DFT (PBEsol) gives a Ge_In center (next to 2 N) in In4N3As in Pmm2, #25 (sublattice concentration 1/16) a substitution energy of 0.21 eV.

SCAN+rVV10 predicts that Si substituting for C in Ag2CO3 in P21/m (1 in 6) (remark: doubtful: it includes the strain energy of another functional's geometry) has a substitution energy of -3.37 eV.

DFT (r2SCAN) gives a Sn_Al center in Na2Al2SSe3 in C2, #5 (sublattice concentration 1/8) a substitution energy of 2.56 eV.

DFT (PBEsol) gives a Ge_P center (site 2 of 5) in In5AlP5Sb in P3m1, #156 (sublattice concentration 1/15) a substitution energy of 1.15 eV.

r2SCAN+D3(BJ)-ATM predicts that Ge substituting for As (site 1 of 2) in Ga5N2As2Sb in R3m (1 in 8) has a substitution energy of 1.07 eV.

DFT (PBEsol) predicts that a Br_S center (8-fold site) in Rb6HgS4 in P63mc, #186 (sublattice concentration 1/16) has a substitution energy of -0.27 eV.

SevenNet-l3i5 (machine-learned potential) gives a Ge_P center (site 1 of 3) in AlB4P3As2 in R3m, #160 (sublattice concentration 1/12) a substitution energy of 0.97 eV.

r2SCAN+D3(BJ)-ATM gives Ga substituting for Zn in Hg3Zn2Te5 in Cm (1 in 6) (remark: doubtful) a substitution energy of 0.97 eV.

r2SCAN+D3(BJ)-ATM predicts that a Cd_Si center in akimotoite (MgSiO3) (sublattice concentration 1/8) (remark: doubtful: it includes the strain energy of another functional's geometry) has a substitution energy of 9.69 eV.

MACE-MPA-0 (machine-learned potential) gives a Re_Si center in Mn5Si3-type Y5Si3 (sublattice concentration 1/12) a substitution energy of 2.77 eV.

MACE-MPA-0 (machine-learned potential) predicts that a Sb_Sn center in VSnS2Se2 in P-3m1, #164 (sublattice concentration 1/4) (remark: doubtful: it includes the strain energy of another functional's geometry) has a substitution energy of 0.76 eV.

DFT (r2SCAN) predicts that a Sb_Si center in ZnTiSiO5 in Cc, #9 (sublattice concentration 1/4) has a substitution energy of 6.72 eV.

PET-OMAD-S (machine-learned potential) predicts that an Ag_Cu center in stannite-type Cu2HgSnSe4 (sublattice concentration 1/8) has a substitution energy of 0.27 eV.

DFT (r2SCAN) predicts that a Pb_Al center in LaYAgAl in P4mm, #99 (sublattice concentration 1/8) has a substitution energy of -0.41 eV.

PET-OMAD-S (machine-learned potential) gives Nb substituting for Mo in Bi2MoO6 in P42/mnm (1 in 4) a substitution energy of -1.79 eV.

PET-OMat-S (machine-learned potential) predicts that a S_Cl center (site 2 of 2) in ordered AgCl0.75Br0.25 in I-42m, #121 (sublattice concentration 1/12) (remark: doubtful: it relaxed to a cell whose proportions differ from the given one's by over 8%) has a substitution energy of 1.50 eV.

SevenNet-l3i5 (machine-learned potential) predicts that Y substituting for Lu in Lu3Al5O12 in Ia-3d (1 in 12) has a substitution energy of 0.32 eV.

r2SCAN+D3(BJ) predicts that a Sc_W center (next to 6 Se) in TaWSSe3 in P3m1, #156 (sublattice concentration 1/6) has a substitution energy of -1.00 eV.

DFT (LDA) predicts that a P_N center in Ti4SnSiN2 in P-6m2, #187 (sublattice concentration 1/8) (remark: doubtful: it includes the strain energy of another functional's geometry) has a substitution energy of 3.46 eV.

hybrid DFT (HSE06) predicts that a Ge_Cu center in CaCuO2 in P4/mmm, #123 (sublattice concentration 1/8) (remark: doubtful) has a substitution energy of -1.55 eV.

PET-OMat-S (machine-learned potential) gives a Co_Cu center in CuInTe2 in I-42d, #122 (sublattice concentration 1/8) a substitution energy of 0.84 eV.

mBEEF predicts that an Y_La center in orthorhombic LaGaO3 in Pnma, #62 (sublattice concentration 1/8) (remark: doubtful: it includes the strain energy of another functional's geometry) has a substitution energy of 0.04 eV.

vdW-DF-cx gives a W_Si center (site 2 of 2) in SiSe2 in P21/c, #14 (sublattice concentration 1/8) (remark: doubtful: it includes the strain energy of another functional's geometry) a substitution energy of 2.58 eV.

MACE-MPA-0+D3(BJ) (machine-learned potential) gives Bi substituting for Se in CdZn2SSe2 in I-4m2 (1 in 10) a substitution energy of 2.40 eV.